Simulation summary

crystal; symmetry; method; density of states at the Fermi level [per eV per atom]
In5Rh6La; Cmmm; r²SCAN; 0.33
IrW3Ta4; Pmmm; r²SCAN; 0.50
AgIn; P21/m; r²SCAN; 0.27
Ti3GeCN; P-3m1; r²SCAN; 0.34
PdIr; Pmmn; r²SCAN; 1.12
La4Bi2SeS; Imma; r2SCAN+rVV10; 0.36
Au3Ba; R-3m; r²SCAN; 0.26
Bi3GaZr5; P63/mcm; r²SCAN; 0.40
Sn4AuRh3Ba2; P-4m2; r²SCAN; 0.62
ScMg5S6; C2/m; r²SCAN; 0.097
BaZnBi3; Pmn21; r2SCAN+rVV10; 0.34
ZrHf6Mg; Amm2; r²SCAN; 0.61
η-carbide Ni6Mo6C; -; r²SCAN; 0.97
FeCr4; C2/m; r²SCAN; 0.067
Zn5Rh; Immm; r²SCAN; 0.20
In21Pd10Ce4; C2/m; r²SCAN; 0.34
Fe2WGa; Fm-3m; r²SCAN; 0.40
La2GeN; Cmcm; r²SCAN; 0.50
Zr8Sb; I4/mmm; r²SCAN; 0.96
In12Ir6Sr; R-3m; r²SCAN; 0.35
Al11Zr4Sc9; Cmmm; r²SCAN; 0.58
V11W2; R-3m; r²SCAN; 0.59
MgHfP2; R-3m; r²SCAN; 0.13
Co5CuTe8; F-43m; r²SCAN; 0.25
AgNi4La2Si3; P-4m2; r²SCAN; 0.67
Au2LaSr; Amm2; r²SCAN; 0.66
In3PdMg3Ge2; P-62m; r²SCAN; 0.17
CaNiOs2O8; Cmmm; r2SCAN+U; 0.27
PdPrSi; P21/c; r²SCAN; 0.39
V9W4; R-3m; r²SCAN; 0.57
GaZn4Au3Ba2; P-4m2; r²SCAN; 0.47
In3RhMgY; Pmma; r²SCAN; 0.32